{"compound": "HfTiV2N4", "space_group": "Pmm2", "method": "r2SCAN", "longest distance from Ti to its first shell of neighbours [Å]": 2.210}
{"compound": "TiNbRu2Co2", "space_group": "Imm2", "method": "r2SCAN", "longest distance from Ti to its first shell of neighbours [Å]": 3.009}
{"compound": "Mg2TiO4", "space_group": "Imma", "system": "-2.4% biaxial strain in the (010) plane", "method": "HSE06", "longest distance from Ti to its first shell of neighbours [Å]": 1.871, "strain normal to the (010) plane [%]": 1.661}
{"compound": "TiNbMoCu", "space_group": "Pmmm", "method": "r2SCAN", "longest distance from Ti to its first shell of neighbours [Å]": 3.234}
{"compound": "Zr2TiMoN4", "space_group": "P2/m", "system": "(100)-plane biaxial strain: +3%", "method": "r2SCAN", "longest distance from Ti to its first shell of neighbours [Å]": 2.204, "strain normal to the (100) plane [%]": -2.339}
{"compound": "VTiNbS6", "space_group": "Cm", "system": "-1.5% uniaxial strain along [010]", "method": "rev-vdW-DF2", "longest distance from Ti to its first shell of neighbours [Å]": 2.485, "mean transverse strain [%]": 0.361}
{"compound": "TiCo6Si5", "space_group": "Cmmm", "method": "PBEsol", "longest distance from Ti to its first shell of neighbours [Å]": 2.800}
{"compound": "Ti8SiGeC4S2", "space_group": "Imm2", "system": "under 8 GPa pressure", "method": "r2SCAN", "longest distance from Ti to its first shell of neighbours [Å]": 2.126, "change in volume [%]": -4.076}
{"compound": "brookite (titanium dioxide)", "method": "r2SCAN", "longest distance from Ti to its first shell of neighbours [Å]": 2.054}
{"compound": "Ti4GeN2", "space_group": "Cmcm", "method": "r2SCAN", "longest distance from Ti to its first shell of neighbours [Å]": 2.200}
{"compound": "titanium orthosilicate", "space_group": "Pmmm", "system": "(001)-plane biaxial strain: -2%", "method": "PBEsol", "longest distance from Ti to its first shell of neighbours [Å]": 1.950, "strain normal to the (001) plane [%]": 0.741}
{"compound": "TiPtSi2", "space_group": "Pmmm", "method": "r2SCAN", "longest distance from Ti to its first shell of neighbours [Å]": 2.840}
{"compound": "Hf2Ti2SnS10", "space_group": "C2/m", "system": "(100)-plane biaxial strain: +1.6%", "method": "r2SCAN+D3(BJ)", "longest distance from Ti to its first shell of neighbours [Å]": 2.508, "strain normal to the (100) plane [%]": -1.044}
{"compound": "TiNbSi4", "space_group": "C2/m", "system": "(001)-plane biaxial strain: +3%", "method": "r2SCAN", "longest distance from Ti to its first shell of neighbours [Å]": 2.952, "strain normal to the (001) plane [%]": -1.772}
{"compound": "Ti5C2N3", "space_group": "Immm", "system": "(001)-plane biaxial strain: +3%", "method": "r2SCAN", "longest distance from Ti to its first shell of neighbours [Å]": 2.199, "strain normal to the (001) plane [%]": -1.363}
{"compound": "In2Ti2O7", "space_group": "C2/m", "system": "(001)-plane biaxial strain: +2%", "method": "HSE06", "longest distance from Ti to its first shell of neighbours [Å]": 1.870, "strain normal to the (001) plane [%]": -2.136}
{"compound": "Ti2NbMoSe8", "space_group": "Cm", "system": "+1% biaxial strain in the (100) plane", "method": "rVV10", "longest distance from Ti to its first shell of neighbours [Å]": 2.650, "strain normal to the (100) plane [%]": -0.703}
{"compound": "Ti5Pb", "space_group": "Cmmm", "system": "(001)-plane biaxial strain: +1%", "method": "r2SCAN", "longest distance from Ti to its first shell of neighbours [Å]": 3.131, "strain normal to the (001) plane [%]": -1.300}
{"compound": "TiSn3O8", "space_group": "Immm", "method": "HSE06", "longest distance from Ti to its first shell of neighbours [Å]": 1.996}
{"compound": "Ti2NbCo3", "space_group": "Amm2", "system": "under 10 GPa pressure", "method": "PBEsol", "longest distance from Ti to its first shell of neighbours [Å]": 2.832, "change in volume [%]": -5.248}
{"compound": "MgTiCdGa", "space_group": "Pmmm", "system": "(010)-plane biaxial strain: -1%", "method": "r2SCAN", "longest distance from Ti to its first shell of neighbours [Å]": 2.982, "strain normal to the (010) plane [%]": 0.770}